Simulation summary

At the GGA-PBEsol level, a neutral Ag-on-W antisite (AgW) (site 2 of 2) in W-Ag compound W₃Ag in P2/m (supercell size: 24 atoms) shows a density of states N(E) averaged over approximately EF ± 0.4 eV of 0.632 states/eV per atom.